According to HSE06, HfTi₂AlN in Cmcm has a calculated energy gap of 0.0 eV.

At the r2SCAN+U level, CsNiO₂F in Ama2 shows a total magnetic moment per atom of 0.0 μ_B/atom.

According to r2SCAN, KCr₂₇S₄₂ in P3̄ has a calculated energy gap of 0.0 eV.

According to r2SCAN, the (112̄4) facet of NiAs-type MgS has a surface energy per unit area of 0.8 J m-2.

According to r2SCAN, the (111) facet of K₃VO₄ in P2₁3 (remark: may be polar) has a surface energy per unit area of 0.4 J m-2.

According to r2SCAN+rVV10, Bi₇RuO₈(NO₃)₈ in P2 has a density of 6.25 g/cc, an energy above the convex hull of competing phases of 60 meV per atom and a cohesive energy of 3.96 eV atom⁻¹.

According to r2SCAN+rVV10, RbAcS₂ in R3̄m has a minimum CB to CB+1 separation ΔE_min around the CBM of 2.10 eV, an electron effective mass in the lightest direction of 0.58 m0, a maximum directional electron effective mass of 0.63 m0, an energy separation between the CBM and the opposite-spin conduction band edge of 0.00 eV, an interband spacing to the next-higher band at the electron band edge of 2.61 eV and a minimum energy spacing between the highest and second-highest valence bands near the band edge of 0.00 eV.

At the r2SCAN+U level, CaFeO₄ in I4₁/a shows a formation enthalpy of -1.6 eV atom⁻¹.